Calculated properties

ωB97M-V//r2SCAN+rVV10 predicts that the reaction [C2H2N3]* + HfCp(NMe2)3 → NMe2* + [C2H2N3]Hf(C5H5)(NMe2)2 (HfCp(NMe2)3 = (cyclopentadienyl)tris(dimethylamido)hafnium) at a full inhibitor layer of 1,2,4-triazole (bound by triazole + OH* → C2H2N3* + H2O; 3.4 per nm²) on amorphous SiO2 surface with an OH density of 4.1 nm⁻² (supercell area of 1.45 nm²) (remark: not checked against measurements; a higher saddle may lie on the way; an unconfirmed saddle; one patch of a glass that a learned potential made; the slab has a lower form) has a ΔE‡ relative to the separated reactants of -0.77 eV and a reaction barrier from the adsorbed state of 0.26 eV.
rev-vdW-DF2//r2SCAN+rVV10 gives the reaction [C2H5O]* + MoO2Cl2 → Cl* + [C2H5O]MoO2Cl at a full inhibitor layer of ethanol (bound by EtOH + OH* → C2H5O* + H2O; 5.4 per nm²), less one molecule per cell, on amorphous Al2O3 surface with an OH density of 7.2 nm⁻² (supercell area of 1.11 nm²) (remark: not checked against measurements; one patch of a glass that a learned potential made; the slab has a lower form) a ΔE‡ relative to the separated reactants of -0.43 eV, a reaction barrier from the adsorbed state of 0.39 eV, a reaction energy before product desorption, relative to the separated reactants of -0.75 eV and a ΔE_rxn (separated reactants → separated products) of -0.35 eV.
rev-vdW-DF2//r2SCAN+rVV10 gives the reaction [CHO2]* + Hf(NMe2)4 → NMe2* + [CHO2]Hf(NMe2)3* (Hf(NMe2)4 = tetrakis(dimethylamido)hafnium) at a full inhibitor layer of HCOOH (bound by HCOOH → CHO2* + ½ H2; 7.6 per nm²) on bare (0001) face of ruthenium (supercell area of 1.57 nm²) (remark: not checked against measurements; an inhibitor lifts off the surface, over an unknown barrier; includes a rearrangement of the surface) a ΔE‡ relative to the separated reactants of 1.52 eV and a reaction barrier from the adsorbed state of 2.32 eV.
r2SCAN+rVV10 gives the reaction MoF6 → MoF5* + F* at a full inhibitor layer of bis(dimethylamino)dimethylsilane (bound by SiMe2(NMe2)2 → SiC4H12N* + C2H6N*; 1.3 per nm²) on bare (110) face of tungsten (supercell area of 1.48 nm²) (remark: not checked against measurements; an unconfirmed saddle; other bonds change too; the inhibitors move aside, over an unknown barrier) a ΔE‡ relative to the separated reactants of -3.05 eV, a reaction barrier from the adsorbed state of 0.16 eV and a ΔETS, inhibited minus uninhibited surface, each at its best site of 0.20 eV.
rev-vdW-DF2//r2SCAN+rVV10 gives the reaction [CHO2]* + Hf(NMe2)4 → NMe2* + [CHO2]Hf(NMe2)3 (Hf(NMe2)4 = tetrakis(dimethylamido)hafnium) at a full inhibitor layer of HCOOH (bound by HCOOH + NH2* → CHO2* + NH3; 4.3 per nm²), less one molecule per cell, on a-Si3N4 slab terminated by NH2 (4.3 nm⁻²) and NH (4.3 nm⁻²) (supercell area of 1.16 nm²) (remark: not checked against measurements; an unconfirmed saddle; its edge-sharing tetrahedra may be unusually reactive; one patch of a glass that a learned potential made; the slab has a lower form) a ΔE‡ relative to the separated reactants of 0.12 eV and a reaction barrier from the adsorbed state of 1.06 eV.
rev-vdW-DF2//r2SCAN+rVV10 gives the reaction O-H* + HfCp(NMe2)3 → O-Hf(C5H5)(NMe2)2* + HNMe2 (HfCp(NMe2)3 = (cyclopentadienyl)tris(dimethylamido)hafnium) at a full inhibitor layer of acetic acid (bound by AcOH + OH* → C2H3O2* + H2O; 6.7 per nm²), less one molecule per cell, on amorphous HfO2 with 6.7 OH per nm² (1.19 nm² cell) (remark: not checked against measurements; a surface atom is drawn up, over an unknown barrier; from a constrained structure, not a true saddle; one patch of a glass that a learned potential made; the top may be a constrained point on the way into the layer) a ΔE‡ relative to the separated reactants of 1.82 eV and a ΔETS, inhibited minus uninhibited surface, each at its best site of 3.22 eV.